According to transition-state theory on optB88-vdW//r2SCAN+rVV10, the reaction [C6H5N]H* + InCp → [C6H5N]In* + CpH (InCp = (cyclopentadienyl)indium) at a full inhibitor layer of aniline (bound by aniline → C6H6N* + ½ H2; 4.5 per nm²), less one molecule per cell, on bare TiN(100) slab (1.78 nm² cell, gas at 10 Pa) (remark: not checked against measurements; its electronic state is in doubt; with estimated vibrations) has a Arrhenius activation energy of the reaction from the adsorbed state (250 °C) of 1.43 eV and a log10 of the rate constant of the reaction from the adsorbed state in s⁻¹ (250 °C) of -1.3. According to transition-state theory on rev-vdW-DF2//r2SCAN+rVV10, the reaction Ru(tmm)(CO)3 → Ru(tmm)(CO)2* + CO* (Ru(tmm)(CO)3 = tricarbonyl(trimethylenemethane)ruthenium) at a full inhibitor layer of phenol (bound by phenol → C6H5O* + ½ H2; 2.5 per nm²), less one molecule per cell, on bare ruthenium(0001) (1.57 nm² cell, gas at 10 Pa) (remark: not checked against measurements; the product can fall back, so it assumes a further step that takes 1 s; with estimated vibrations) has a log10 of the net rate per site in s⁻¹, ignoring competing reactions (150 °C) of -2.1, a log10 of the net rate per site in s⁻¹, ignoring competing reactions (250 °C) of -1.7 and a log10 of the net rate per site in s⁻¹, ignoring competing reactions (350 °C) of -1.4. At the transition-state theory on rev-vdW-DF2//r2SCAN+rVV10 level, H2 adsorbed on amorphous Al2O3 with 7.2 OH per nm², carrying the product of O-H* + MoCp2H2 → O-MoH2(C5H5)* + CpH (1.11 nm² cell, gas at 10 Pa) (remark: not checked against measurements; one patch of a glass that a learned potential made; the slab has a lower form) shows a log10 of the equilibrium fractional coverage by the intact molecule, ignoring reactions (250 °C) of -7.5. According to HSE06-D3(BJ)//r2SCAN+rVV10, the reaction O-H* + Ru(acac)2(CO)2 → O-Ru(acac)(CO)2* + Hacac (Ru(acac)2(CO)2 = bis(acetylacetonato)dicarbonylruthenium) at a full inhibitor layer of bis(dimethylamino)dimethylsilane (bound by SiMe2(NMe2)2 + H* → SiC4H12N* + C2H7N; 2.1 per nm²) on OH-terminated amorphous SiO2 (4.1 OH nm⁻²) (1.45 nm² cell) (remark: not checked against measurements; one patch of a glass that a learned potential made; the slab has a lower form; the top may be a constrained point on the way into the layer) has a transition-state energy (relative to the separated reactants) of 1.36 eV and a shift of the transition-state energy by the inhibitor (inhibited less uninhibited surface, each at its best site) of 1.76 eV. According to transition-state theory on rev-vdW-DF2//r2SCAN+rVV10, the reaction [C2F3O2]* + Ru(tmm)(CO)3 → [C2F3O2]Ru(tmm)(CO)2* + CO (Ru(tmm)(CO)3 = tricarbonyl(trimethylenemethane)ruthenium) at a full inhibitor layer of CF3COOH (bound by CF3COOH → C2O2F3* + ½ H2; 6.1 per nm²), less one molecule per cell, on bare copper(111) (1.48 nm² cell, gas at 10 Pa) (remark: not checked against measurements; a higher saddle may lie on the way; no saddle was found; the products lie above the transition state; with estimated vibrations) has a log10 of the reaction probability per collision (250 °C) of -24.4. At the r2SCAN+rVV10 level, the reaction O-H* + Y(MeCp)3 → O-Y(MeCp)2* + MeCpH (Y(MeCp)3 = tris(methylcyclopentadienyl)yttrium) at a full inhibitor layer of (dimethylamino)trimethylsilane (bound by SiMe3(NMe2) + H* → SiC3H9* + C2H7N; 2.5 per nm²), less one molecule per cell, on OH-terminated amorphous HfO2 (6.7 OH nm⁻²) (1.19 nm² cell) (remark: one patch of a glass that a learned potential made) shows a Bader charge of the reacting H atom at the transition state of 0.42 e, a Bader charge of the reacting Y atom at the transition state of 2.00 e and a Bader charge of the reacting C atom at the transition state of -0.18 e. At the transition-state theory on r2SCAN+rVV10 (no better than guessing on published processes) level, the initial uptake of tetrakis(dimethylamido)hafnium with no inhibitor on θ-TaN(0001), with a full layer of NH in the places of the next N versus amorphous HfO2 with 6.7 OH per nm² (precursor at 10 Pa) (remark: this method missed its lab check on sticking probabilities; first steps on ideal surfaces, not a film's selectivity; one patch of a glass that a learned potential made; this approach missed its lab check on selectivity) shows a log10 of the uptake rate on NH-covered TaN over that on HfO2 (150 °C) of -7.1, a log10 of the uptake rate on NH-covered TaN over that on HfO2 (250 °C) of -7.9 and a log10 of the uptake rate on NH-covered TaN over that on HfO2 (350 °C) of -8.4. According to r2SCAN+rVV10, the reaction MoCl5 → MoCl4* + Cl* at a full inhibitor layer of phenylphosphonic acid (bound by PhPO3H2 → PC6H6O3* + ½ H2; 2.0 per nm²), less one molecule per cell, on bare tungsten(110) (1.48 nm² cell) (remark: not checked against measurements; other bonds change too) has a reaction energy (from the separated reactants to the adsorbed products) of -6.99 eV. At the transition-state theory on HSE06-D3(BJ)//r2SCAN+rVV10 level, bis(ethylcyclopentadienyl)ruthenium adsorbed on a full inhibitor layer of phenol (bound by phenol → C6H5O* + H*; 1.7 per nm²), less one molecule per cell, on a-Si3N4 with an areal density of 4.3 per nm² for NH2 and 4.3 per nm² for NH (1.16 nm² cell) (remark: not checked against measurements; one patch of a glass that a learned potential made; the slab has a lower form; with estimated vibrations) shows a Arrhenius activation energy of molecular desorption (250 °C) of 1.24 eV, a log10 of the rate constant of molecular desorption in s⁻¹ (150 °C) of 3.4, a log10 of the rate constant of molecular desorption in s⁻¹ (250 °C) of 6.3 and a log10 of the rate constant of molecular desorption in s⁻¹ (350 °C) of 8.2. According to optB88-vdW//r2SCAN+rVV10, the reaction Hf(MeCp)2Me(OMe) → Hf(MeCp)2(OMe)* + Me* (Hf(MeCp)2Me(OMe) = methoxo(methyl)bis(methylcyclopentadienyl)hafnium) on bare C54-TiSi2(001) (1.57 nm² cell) (remark: r2SCAN+rVV10 missed its lab check on barriers; the saddle may be that of another motion; the slab has a lower form) has a transition-state energy (relative to the separated reactants) of -1.51 eV. At the optB88-vdW//r2SCAN+rVV10 level, the reaction WCl5 → WCl4* + Cl* on bare molybdenum(110) (1.12 nm² cell) (remark: not checked against measurements; a structure isn't fully relaxed) shows a reaction energy (from the separated reactants to the adsorbed products, with the surface annealed) of -6.68 eV. At the r2SCAN+rVV10 level, the reaction Ge-H* + MoO2Cl2 → Ge-MoO2Cl* + HCl on Si0.5Ge0.5(100), with OH on each dimer's Si and H on its Ge, on alternate sides of the row (1.22 nm² cell) (remark: one random arrangement of the alloy) shows a H-Cl distance at the transition state (a bond that the reaction forms) of 1.49 Å, a Mo-Ge distance at the transition state (a bond that the reaction forms) of 2.86 Å, a Ge-H distance at the transition state (a bond that the reaction breaks) of 1.99 Å and a lower bound on the transition state's imaginary frequency of 212 cm-1. According to transition-state theory on optB88-vdW//r2SCAN+rVV10, the reaction Mo(cht)(CO)3 → Mo(cht)(CO)2* + CO (Mo(cht)(CO)3 = tricarbonyl(cycloheptatriene)molybdenum) on wurtzite CoO(0001) with 5.7 bridging OH per nm² (a model of native cobalt oxide) (1.40 nm² cell, gas at 10 Pa) (remark: r2SCAN+rVV10 missed its lab check on sticking probabilities; an approximate top, which may be no true saddle; includes a rearrangement of the surface; the adsorbed molecule has a nearly broken bond; the saddle may be that of another motion; this method nearly closes the oxide's gap) has a log10 of the rate constant of the reaction from the adsorbed state in s⁻¹ (250 °C) of 4.8.